Computed values

Crystal & Space group & System & Method & Remark & Result \\
\hline
α-Al$_{2}$O$_{3}$ & R$\bar{3}$c, no. 167 & Na replacing Al (NaAl), charge -2, no free-carrier scattering, averaged over directions & HSE06 (partly with r2SCAN force constants) + T-matrix and Boltzmann transport & the same calculation in r2SCAN missed its lab check on dopants that give free carriers; the defect's scattering is probably a little low & defect concentration for a 10% reduction in lattice thermal conductivity at room temperature 6.7e+19 cm^-3 \\
Si(111), with one H on each top Si atom, then modified (added H: 1.7 per nm²) & - & recoil ejection of SiH from the surface, kick along the outward normal to the group SiH as a whole, which has 3 Si-Si bonds to the surface and whose Si lies 1.50 Å below the highest atom, 1.15 nm² cell at 0 K, one trajectory after a recoil of 9.896 eV & r2SCAN molecular dynamics & - & Δz of SiH at 97.69 fs 3.51 Å \\
the gas-phase dissociation NiPr2 → (CH3)2CHNC(CH3)2 + H & - & parent molecule: diisopropylaminyl radical & ωB97M-V//ωB97X-D3(BJ) & not checked against measurements & bond dissociation energy D_0 1.20 eV \\
a free-standing (100) film of 6 cation layers cut from polar orthorhombic (Pca21) HfO2 & - & polar axis c, 1×2 cell, bare, doped with 2 Al for Hf and 1 O vacancy per 51 Å² cell, dopants in the outermost cation layer & r2SCAN+rVV10 & this method missed its lab check; the doped film is only metastable; the doped film is only metastable with the dopants in the middle & solute segregation energy E$_{segr}$ from the film's mid-thickness (negative for favourable segregation) -1.299 eV per Al \\
low-density amorphous structure of InGaZnO$_{4}$ at 4.75 grams per cubic centimetre & - & O atom (neighbours Ga at 1.82 Å (which has 3 O), Ga at 1.84 Å (4 O), In at 2.27 Å (5 O); 3.22 Å from the defect) at an O vacancy (charge +1; the missing O was bonded to 1 In, 2 Ga and 1 Zn; nearest metals Ga at 1.9 Å, Ga at 2.1 Å, In at 2.3 Å, Zn at 2.5 Å and Ga at 2.9 Å) & HSE06 on r2SCAN geometries & not checked against measurements; a learned potential made the glass; this form is never the stable one in HSE06 & ¹⁷O isotropic hyperfine coupling constant -66.5 MHz; principal ¹⁷O hyperfine coupling constant of smallest magnitude -54.1 MHz; principal value of A(¹⁷O) with the second-largest magnitude -55.5 MHz; largest-magnitude principal value of the ¹⁷O hyperfine tensor -89.9 MHz \\
polar orthorhombic (Pca21) ZrO2 with Gd on 6.25% of the cation sites and compensating vacancies on 1.56% of the O sites & - & (001) film at -1% biaxial strain, one quasi-random Zr30Gd2O63 cell, uniform polarization reversal with oxygen crossing the cation planes, through Pbcm & r²SCAN & the same calculation in r2SCAN+rVV10 missed its lab check; real films switch at far lower fields & E$_{c}$,int from the path's maximum slope, forward direction 17.1 MV/cm; ideal coercive field from the steepest point of the switching energy profile, backward 15.7 MV/cm \\
O$_{3}$ on MeCp-covered Ir(111) (MeCp coverage 1.2 nm⁻²) & - & 1.61 nm² cell & RPBE//rev-vdW-DF2 & the same calculation in rev-vdW-DF2 missed its lab check on clean surfaces; an adsorbed state may be short-lived; it may split as it lands & energy of adsorption (negative = exothermic) -1.91 eV \\
wurtzite Al$_{0.67}$Sc$_{0.33}$N co-doped with Mg (2.08% of cation sites) and Hf (2.08% of cation sites) & - & stress-free, one quasi-random Al30Sc16HfMgN48 cell & HSE06 & - & longitudinal bulk acoustic wave velocity along the c axis, open circuit 8.48 km s⁻¹ \\
the aqueous cleavage of the Si-N bond of Si(CH3)(OH)2-NHSiH3 (a cluster model of SiCN) by HF & - & 3 further explicit waters, etchant at 1 mol/L, associative path & ωB97M-V/SMD//B3LYP-D4 & this method missed its lab check & free energy of the pre-reaction complex with respect to the isolated reactants at 25 °C 31.1 kJ mol⁻¹; Gibbs free energy change at 25 °C from the separated reactants to transition state 1 (Si-F bond-forming step) 49.1 kJ mol⁻¹; ΔG$_{IM}$ relative to the sum of the isolated reactants (adduct intermediate, T = 25 °C) -3.3 kJ mol⁻¹; Gibbs energy at 25 °C of the second transition state, where the silicon–nitrogen bond breaks, referenced to infinitely separated reactants 3.0 kJ mol⁻¹; relative Gibbs energy of the post-reaction complex (25 °C, separated reactants as zero) -33.0 kJ mol⁻¹ \\
4H-SiC & P6$_{3}$mc, no. 186 & Mo replacing C (MoC), on the 2b site with 4 Si neighbours at a mean 1.88 Å & G₀W₀@r2SCAN + r2SCAN relaxation energies & less sure for a partly filled d or f shell; the host's gap may be too narrow; not converged with the cell's size; not checked against measurements & (2+/1+) defect level above the top of the valence band 1.36 eV; (1+/0) defect level above the top of the valence band 1.82 eV; acceptor ionization energy (0/1−) 3.19 eV \\
gas-phase dissociation AlMe2(SiMe3) → AlMe(SiMe3) + CH3 & - & - & r2SCAN-D4//ωB97X-D3(BJ) & not checked against measurements & bond dissociation energy D_0 3.14 eV \\
CH$_{2}$=CHCN(g) dissociating to CHCHCN(g) and H(g) & - & parent molecule: acrylonitrile & ωB97M-V//ωB97X-D3(BJ) & not checked against measurements & bond dissociation energy D_0 4.84 eV \\
SiO$_{2}$ (amorphous, Si-CH$_{3}$ coverage 4.1 nm⁻²) & - & etch step (*O)2Si(CH3)2 + HF(g) → (*O)2SiF(CH3) + CH4(g) (HF replacing CH3), at the Si that starts bonded to O at 1.64, O at 1.65, C at 1.84 and C at 1.85 Å, whose 1.84 Å bond breaks, 1.45 nm² cell & RPBE//r2SCAN+rVV10 & not checked against measurements; one patch of a glass that a learned potential made; one site of one small amorphous model & reactant adsorption energy (negative if bound) -0.18 eV \\
wurtzite AlN & P6$_{3}$mc, no. 186 & interstitial Cl ($\mathrm{Cl_{i}}$), in the lowest form on its migration path & PBEsol & not checked against measurements & relaxation volume ΔV$_{rel}$ of the +1 charge state, Fermi energy at the valence band edge 16.7 Å3; charge-state +1 relaxation volume, Fermi level pinned to the conduction band edge 23.3 Å3 \\
the aqueous cleavage of the In-N bond of InCl2(H2O)-NH2 (a cluster model of InN) by acid hydrolysis with H3O⁺ & - & 3 further explicit waters, etchant at 1 mol/L, hydrolysis & ωB97M-V/SMD//B3LYP-D4 & this method missed its lab check; the metal has fewer neighbors than in many solids, so may react far more easily than its film; the metal may hold too few waters; ωB97M-V's barriers on metals are below measured ones & gas-phase electronic energy term in the Gibbs free energy barrier ΔG‡ at 25 °C 62.2 kJ mol⁻¹; solvation part of ΔG$_{act}$ (continuum model, T = 25 °C) 2.7 kJ mol⁻¹; ΔZPE‡ at 25 °C -4.2 kJ mol⁻¹; thermal correction to ΔH‡ at 25 °C (ZPE not included) -1.4 kJ mol⁻¹; −TΔS‡ at 25 °C 2.9 kJ mol⁻¹ \\
hexagonal La2O3 & P-3m1 & F on O's site, charge 0, spin 1/2, on the O site with 6 La at a mean 2.73 Å, about C3v symmetry, nucleus: F with 6 La at 2.79 to 2.84 Å and 6 O at 3.08 to 3.11 Å, part of the defect, 5.04 Å from the atom with the most spin & r2SCAN on HSE06 geometries & this charge is never the stable one; the defect's images may have set the spin's place; in a test radical the isotropic part was over 25% off the all-electron value & ¹⁹F isotropic hyperfine interaction A$_{iso}$ 3.71 MHz; ¹⁹F dipolar hyperfine coupling T (A∥ = A$_{iso}$ + 2T) 4.64 MHz \\
YAG (Y3Al5O12) & Ia-3d & La on Y's site, in the growth that favours it most, with chemical potentials relative to the elements of -8.14 eV for La and -8.43 eV for Y & r2SCAN with HSE06 band edges & the defect may not keep this charge in a larger cell; not checked against measurements & energy of formation for net charge -2 with the electron chemical potential at the VBM 13.99 eV \\
gas-phase dissociative ionization e⁻ + MoO2Cl(OMe) → MoO2(OMe) + Cl⁺ + 2 e⁻ & - & - & PBE0-D3(BJ)//ωB97X-D3(BJ) & not checked against measurements & 0 K thermochemical threshold energy 17.27 eV \\
unpassivated β-Si$_{3}$N$_{4}$ (0001) surface & - & etch step *NH + HBr(g) → Br (on 1 Si) + *NH-H (HBr splitting its H-Br bond; once the site has reacted with 1 HBr), 1.50 nm² cell & transition-state theory on r2SCAN+rVV10 & not checked against measurements; the surface is metastable, as it has a lower form & log10 k (k in s⁻¹, reaction from the adsorbed state, 25 °C) 11.4; log10 k (k in s⁻¹, reaction from the adsorbed state, 250 °C) 12.1 \\
the gas-phase reaction TiCl3(NHEt) → TiCl3 + NHEt & - & - & PBE0-D3(BJ) & - & r(Ti-N), leaving ligand, reactant geometry 1.826 Å; total Wiberg-Mayer bond order to the leaving ligand 1.23; relaxed bond stiffness (inverse compliance) of the bond being cleaved 396 N/m; QTAIM charge of the leaving ligand in the reactant -0.34 e; electronic dissociation energy to unrelaxed fragments 348 kJ mol⁻¹ \\
zincblende GaAs & - & As vacancy (VAs), charge +2, spin 1/2, about C3v symmetry, nucleus: Ga with 4 As at 2.45 to 2.48 Å, 3.82 Å from the atom with the most spin, mean of 3 alike & DD-PBE0 on HSE06 geometries & this charge is never the stable one; the isotropic part lacks core polarization & gallium-69 contact hyperfine constant 16.8 MHz; anisotropic part (A∥ − a$_{iso}$)/2 of the ⁶⁹Ga hyperfine interaction 1.66 MHz \\
ferroelectric orthorhombic HfO$_{2}$ & - & O self-interstitial ($\mathrm{O_{i}}$), charge -1, spin 1/2, about C1 symmetry, nucleus: O with 1 O at 2.00 Å and 3 Hf at 2.06 to 2.32 Å, part of the defect, 2.0 Å from the atom with the most spin & HSE06 & this charge is never the stable one; the electron may be partly the host's own & ¹⁷O Fermi contact term -86.5 MHz; A$_{dip}$(¹⁷O) (A∥ = A$_{iso}$ + 2A_dip) -61.0 MHz; ¹⁷O quadrupolar coupling constant C$_{Q}$ -6.32 MHz; nuclear quadrupole coupling asymmetry η 0.48; site spin magnetisation (Voronoi-cell integration) 0.370 electrons; s-projected spin magnetization within the atom's PAW sphere 0.013 electrons \\
gas-phase dissociative ionization e⁻ + SiMe3(NCO) → SiMe2(NCO) + CH3⁺ + 2 e⁻ & - & - & ωB97M-V//ωB97X-D3(BJ) & not checked against measurements & 0 K thermochemical threshold energy 13.79 eV \\
H-covered Si(001)-2×1 & - & reaction Si2H6(g) + H* → SiH3* + SiH4(g) (exchange with a surface group; the molecule's Si atom gives one of its own H atoms to the leaving group, and takes the surface's) at a surface Ge atom next to Si, 2.36 nm² cell & RPBE//r2SCAN+rVV10 & not checked against measurements & adsorption energy before reaction (negative if bound) 0.39 eV; reaction energy from separated reactants to separated products -0.22 eV; reaction energy to the adsorbed product state, referenced to the separated reactants, before desorption -0.04 eV; E$_{des}$ of the gaseous product -0.18 eV \\